Calculated properties

* YLaNa2Te2S2 (space group P2/m, No. 10): vdW-DF3-opt1 calculated band gap 1.36 eV
* (100) Pd2TeSe2S surface (space group P21, No. 4), t_film = 6.1 Å: PBEsol mean distance to the nearest neighbour 2.365 Å, distance between the film's outermost nuclei 5.029 Å, shortest distance between two atoms 2.294 Å
* (100) Ga3NiSr surface (space group I4mm, No. 107), t_film = 10.7 Å: r²SCAN+rVV10 work function 3.81 eV
* (001) Al2O3 surface (space group P21/c, No. 14), t_film = 10.1 Å: BLYP electron affinity 4.52 eV [observed: Al2O3 (amorphous): electron affinity 3 eV]
* NbZr3N3 (space group Cmcm, No. 63): r²SCAN+SOC density of states within about 0.4 eV of the Fermi level 0.445 states/eV per atom
* YLa2MgO (space group P4/mmm, No. 123), substitutional S on the O site, on 1 of 6 sublattice sites: r2SCAN density of states within about 0.4 eV of the Fermi level 0.833 states/eV per atom
* ZnK2Cs2Sb2 (space group R-3m, No. 166), substitutional Ge on the Sb site, on 1 of 8 sublattice sites: HSE06 (remark: doubtful) calculated widest gap near the Fermi level 0.718 eV, calculated gap between filled and empty levels 0.718 eV
* Al6Te5Se3 (space group Pm): SG4 (remark: doubtful: it includes the strain energy of another functional's geometry) energy of formation -0.42 eV per atom
* Ir4ZrMg3 (space group Im-3m, No. 229), neutral Mg vacancy defect, supercell size: 32 atoms, reference: pure elements: r2SCAN (remark: doubtful) defect formation energy 3.84 eV
* CaCu2Ge (space group P63/mmc), (10-10) surface, 10.7 Å film: HSE06 calculated band gap 0.00 eV
* (110) Ti2ZrHfN4 surface (space group P4mm, No. 99), t_film = 11.0 Å: PBEsol work function 2.53 eV
* (010) Zn2HgCd2S5 surface (space group Cm, No. 8), t_film = 7.9 Å: r2SCAN ionization potential 6.17 eV
* pyrochlore Mn2Sc2O7, substitutional Y on the Sc site, on 1 of 8 sublattice sites: PBEsol net spin moment of the cell 24 μB, largest spin moment on one atom 2.556 μB
* MnHf3Sc3Te2 (space group P-62m, No. 189): SCAN+rVV10 (remark: doubtful: it includes the strain energy of another functional's geometry) energy of formation -0.59 eV per atom
* Al2YLa (space group Fm-3m, No. 225): HSE12 density of states within about 0.4 eV of the Fermi level 0.270 states/eV per atom
* Y2BaO4 (space group Fd-3m, No. 227): AM05 mean electron mass 0.46 electron masses
* antifluorite Rb2O (space group Fm-3m), (110) surface, 19.0 Å film: PBEsol electron affinity 1.22 eV
* Bi2SnLa (space group P4/mmm, No. 123), neutral Bi-on-Sn antisite defect, supercell size: 32 atoms, reference: pure elements: WC (remark: doubtful: it includes the strain energy of another functional's geometry) defect formation energy -0.08 eV
* (11-20) Ag2AuSr surface (space group R3m, No. 160), t_film = 4.7 Å: LDA density of states within about 0.2 eV of the Fermi level 0.357 states/eV per atom
* V16ON (space group Cmmm, No. 65): r2SCAN transverse speed of sound in a polycrystal 3.265 km/s, elastic Debye temperature 472.9 K
* Cr2O3, (010)-oriented film, approx. thickness 8 Å, V instead of the outermost Cr: HSE06 net moment 1.00 μB per atom
* ZrMg3 (space group P4/mmm, No. 123): optB86b-vdW density of states within about 0.4 eV of the Fermi level 0.612 states/eV per atom
* (010) GeS2 surface (space group Fdd2, No. 43), t_film = 9.4 Å: HSE06 calculated smallest direct gap 2.713 eV
* CaPtAs (space group P-6m2): r2SCAN (remark: doubtful) density of states within about 0.4 eV of the Fermi level 0.392 states/eV per atom